Computed values

According to ωB97M-V/C-PCM//B3LYP-D4, the solution reaction HF + Mo(O)2(OH)(NHMo(O)2(OH)) → Mo(O)2(OH)(NH2) + Mo(O)2F(OH) (solvent: water) (solutes in molecular (undissociated) form, 1 M in pure water, implicit solvation only) (remark: checked against only a few measurements) has a reaction Gibbs energy ΔrG at 25 °C of -75.8 kJ mol⁻¹.
According to rev-vdW-DF2, atomic O on the stepped Rh(211) surface (oxygen overlayer of 5.6 atoms/nm² (4 per cell), most loosely bound atom at its most stable binding site, others left adsorbed) has a maximal host-lattice displacement u_max produced jointly by all O atoms in the cell of 0.26 angstrom and a lattice distortion energy of the host per cell, induced by all O atoms together of 0.79 eV.
According to LAK ΔSCF on r2SCAN geometries, a Ga atom (neighbours O at 1.87, 1.88, 1.89 and 1.89 Å; nearest metal In at 2.90 Å; 2.15 Å from the defect) at an O vacancy (charge +2; the missing O was bonded to 1 In and 2 Ga; nearest metals Ga at 2.1 Å, Ga at 2.2 Å, In at 2.3 Å, Ga at 3.2 Å and In at 3.5 Å) in amorphous InGaO_x (In/Ga = 2/1) (remark: not checked against measurements; a learned potential made the glass; without the cell's charged background, about 0.2 eV higher per unit of positive charge) has a ΔBE(Ga 2p) relative to the Ga mean in the defect-free film of 0.24 eV.
At the rev-vdW-DF2 level, the band of the O-H stretch of hydrogen-bonded OH bonded to two Hf (one mode per cell) at the reacting site after the step O-H* + ZrCl4 → O-ZrCl3* + HCl on hydroxylated monoclinic HfO2(-111) with terminal and bridging OH densities of 2.3 and 2.3 nm⁻² respectively (cell area 1.3 nm²) (remark: the product may have lower forms) shows an avg. bond length (stretching bonds) of 1.015 angstrom.
According to r2SCAN+rVV10, Cr/Mg(0001) (single adatom) (remark: this method missed its lab check on metal adatoms) has an adsorption energy relative to the free atom (negative = bound) of -1.595 eV.
According to HSE06 on r2SCAN geometries, an O atom (bonded to 4 In; 3.48 Å from the defect) at an O vacancy holding one H (charge +1; as H on metal; the missing O was bonded to 2 In and 2 Zn; nearest metals Zn at 2.2 Å, Zn at 2.3 Å, In at 2.3 Å, In at 2.6 Å and In at 3.0 Å) in amorphous InZnO_x (In/Zn = 2/1) (remark: such values missed their lab check; a learned potential made the glass) has a ¹⁷O quadrupole coupling constant (C_Q) of -2.14 MHz.
At the HSE06 on r2SCAN geometries level, the F-43m AlP host with germanium incorporated at 3.12% of the aluminum lattice positions (7.6×10²⁰ cm⁻³) (periodic charge-neutral doping, pristine r2SCAN lattice constants, SOC not included) (remark: not checked against measurements; its carriers are neither clearly free nor bound) shows a projection of the CBM state onto Ge of 3.2 % and a conduction band edge spin splitting (minority minus majority) of 0.049 eV.
According to r2SCAN molecular dynamics, the recoil ejection of Pt from the surface of bare Pt(110) (kick along the outward normal to the Pt atom, which has 7 Pt-Pt bonds to the surface and is outermost, 0.87 nm² cell at 0 K) (remark: not checked against measurements; r2SCAN probably overstates the slab's magnetism) has an estimated residual outward kinetic energy of Pt after escape, for a recoil energy of 6.973 eV of 0.19 eV and an estimated residual outward kinetic energy of Pt after escape, for a recoil energy of 8.815 eV of 2.28 eV.
At the DFT-PBEsol level, interstitial Al at the Σ5 (210)[001] symmetric tilt grain boundary in rock-salt TiN (solute concentration at the boundary of 1 atom/0.80 nm²) (remark: not checked against measurements) shows a Rice-Wang embrittlement energy per solute atom, signed negative for embrittlers and positive for cohesion enhancers, solute at its lowest-energy site on either fracture surface of -0.87 eV.
According to optB86b-vdW on r2SCAN geometries, W diffusing by the vacancy mechanism in titanium disilicide (TiSi2) (Cmcm, orthorhombic) (on the Ti site, paired with a V_Ti, axes a < c < b) (remark: the same calculation in r2SCAN missed its lab check; an upper bound) has a Q at fixed vacancy concentration of 5.02 eV.
According to rev-vdW-DF2, the reaction of adsorbed IrF with adsorbed H to give adsorbed Ir and adsorbed HF on the (100) surface of iridium (remark: the saddle is only one stage's, and another may be higher; DFT didn't follow the whole path) has an Ir-F bond length in the transition state (breaking bond) of 2.12 angstrom, a F···H distance in the TS geometry (bond making) of 1.25 angstrom, a magnitude of the imaginary frequency at the transition state in the rigid-slab approximation of 995 cm^-1, a net charge on the adsorbate at the saddle point (Bader partitioning) of -0.02 e and a ZPE correction to the forward barrier of -0.06 eV.
At the r2SCAN+rVV10 level, polar orthorhombic Hf0.5Zr0.5O2 (space group Pca2_1) with 12.5% of the cations replaced by La and 6.25% by Mo (zero pressure, one Hf13Zr13La4Mo2O64 SQS) shows a crystal volume per cation-sublattice site of 35.18 Å^3 and a mean displacement of the anions along the polar axis from the cubic fluorite positions of 0.246 angstrom.
According to ωB97M-V/SMD//B3LYP-D4 with no outer waters and a literature proton hydration energy, [NbO(C2H3O2)(OH)2(H2O)2] = [NbO(C2H3O2)(OH)3(H2O)]⁻ + H⁺ in aqueous solution (ligand, in any protonation state: acetate) (remark: this method missed its lab check; the method's mean absolute error on like measurements is 4.1 log units) has an acid dissociation constant (pKa) at 25 °C of 3.1 and a standard Gibbs free energy of reaction at 25 °C of 17.5 kJ mol⁻¹.
At the DD-PBE0 level, the Cl_O defect in a-In-Ga-Zn-O with a cation ratio of In:Ga:Zn = 3:2:1 (per-site values, averaged) (remark: a learned potential made the glass; not checked against measurements) shows a reaction energy Er for occupying the vacant O site from ½Cl2 (charge state going from 0 to +1, electron chemical potential at the CBM, negative if downhill) of -1.73 eV and a reaction energy Er for occupying the vacant O site from ½Cl2 (charge state going from +2 to +1, electron chemical potential at the CBM, negative if downhill) of -2.38 eV.
According to r2SCAN+rVV10 on r2SCAN geometries, a single interstitial W atom in a-SiO2 (q = 0 e, averaged over the simulation cells) (remark: not checked against measurements; a learned potential made the glass; an electronic state is unsure; a lower path may be missing) has an energy barrier to migrate 10 Å from the most stable site of 2.96 eV.
At the binary-encounter-Bethe (BEB) theory on Hartree-Fock orbitals with an ωB97M-V threshold level, gaseous SnMe3(vinyl) (name: trimethyl(vinyl)tin) (remark: this method missed its lab check) shows a maximum total electron-impact ionization cross section of 17.7 Å².
According to DFT (r2SCAN), the (Zn_Si + In_Si) complex in diamond cubic silicon (lowest formation energy configuration for each q) has a lowest eigenvalue of the elastic dipole tensor in charge state 0 (positive for lattice expansion) of -0.9 eV, an intermediate eigenvalue of the elastic dipole tensor in charge state 0 (positive for lattice expansion) of 8.8 eV and a largest principal value of the elastic dipole tensor in charge state 0 (positive for lattice expansion) of 15.3 eV.
At the r2SCAN on r2SCAN+rVV10 geometries level, a surface Ru atom (bonded to H, 6 Al and 4 Ru; level with the adsorbate-free surface's top heavy atom) beside intact adsorbed (2,4-dimethylpentadienyl)(ethylcyclopentadienyl)ruthenium on pristine RuAl(110) (adsorbate coverage of 1.00 per nm²) (remark: partly dissociated, with a bond stretched by over 18%) shows a ground-state Bader charge of Ru of -1.83 e and a Bader atomic charge q(Ru) in the core-hole final state, hole charge counted of -1.65 e.
At the LC-ωPBE-D3(BJ)/SMD//B3LYP-D4 level, HF2⁻ attack on Si(SiH3)3–Cl (molecular model of silicon after a halogen etch) in water with rupture of the Si–Cl bond (1 extra explicit H2O, 1 M etchant, associative mechanism) (remark: this method missed its lab check; with so few waters the barrier may be far off) shows a Gibbs free energy of activation ΔG‡ at 25 °C for the greatest climb from the reactants or any previously reached minimum of 26.0 kJ mol⁻¹ and a log10 of the per-bond transition state theory rate in s⁻¹ at 25 °C in 1 M etchant of 8.2.
According to HSE06 ΔSCF on r2SCAN+rVV10 geometries, a C atom (bonded to 2 H, C and Si) of intact adsorbed Si(nPr)Cl3 on hydroxylated m-ZrO2(-111) at a bridging OH coverage of 4.5 nm⁻² (adsorbate coverage of 0.75 per nm²) (remark: not checked against measurements; partly dissociated, with a bond stretched by over 18%; at best metastable, as a reacted form is lower; a bond of the surface opens) has a core-level C 1s binding-energy shift (relative to C bonded to 2 H, C and Si in gaseous Si(nPr)Cl3) of -2.33 eV.
According to DFT (r2SCAN), an O atom (bonded to 2 Ga and 1 Zn; 2.81 Å from the defect) at an O vacancy holding one H (charge -1; as H on metal; the missing O was bonded to 2 Ga and 1 Zn; nearest metals Ga at 1.7 Å, Ga at 2.0 Å, Zn at 2.2 Å, Ga at 3.6 Å and Ga at 3.6 Å) in amorphous GaZnO_x (Ga/Zn = 1/1) (remark: such values missed their lab check; a learned potential made the glass; metals trap two of the electrons) has a ¹⁷O quadrupole coupling constant (C_Q) of 4.75 MHz and a η (EFG) of 0.45.
At the hybrid DFT (HSE06) level, an As vacancy near the interface of HfO2 on GaAs(110) (7.1 Å into the GaAs from interface 1, the upper (110) face of GaAs against HfO2, at a site bonded to 4 Ga) (remark: one site in one model; this method missed its lab check) shows a (+1/-1) charge transition level above the VBM of GaAs of 0.64 eV, a trap depth below the GaAs conduction band edge, +1/-1 transition of 0.61 eV, an E(+1/-1) − EV, with EV of amorphous HfO2 of 4.04 eV and an E_CBM(a-HfO2) − ε(+1/-1) of 1.52 eV.
According to hybrid DFT (HSE06), a Zr_Mg center in B1 magnesium oxide (charge 0, spin 1, about D4h symmetry, nucleus: Mg with 6 O at 2.10 to 2.13 Å, 3.0 Å from the atom with the most spin, mean of 8 alike) (remark: the isotropic part lacks core polarization) has a ²⁵Mg HFC principal component Aii (smallest in magnitude) of 0.13 MHz, a ²⁵Mg A-tensor eigenvalue ranked second by absolute value of 0.73 MHz and a ²⁵Mg HFC principal component Aii (largest in magnitude) of 0.75 MHz.
According to PBE0-D3(BJ)/SMD//B3LYP-D4, the aqueous cleavage of the Si-P bond of Si(OH)3-PH2 (a cluster model of phosphorus-doped silicon) by HF (1 M etchant, 3 more waters treated explicitly, direct channel with no intermediate adduct, distinct from the lowest-lying path found) (remark: this method missed its lab check) has a Gibbs free energy of activation ΔG‡ at 25 °C for the greatest climb from the reactants or any previously reached minimum of 65.1 kJ mol⁻¹.